the reaction SiH2I2* → SiH2I* + I* on Si-terminated CoSi2(111) precovered with 0.7 iPr-dad per nm², 1.49 nm² cell, iPr-dad: 1,4-diisopropyl-1,4-diazabutadiene | RPBE//rev-vdW-DF2 (remark: DFT didn't follow the whole path; the clean surface's cell may differ in width) | energy of the transition state less that on the clean surface, both relative to the gas 0.27 eV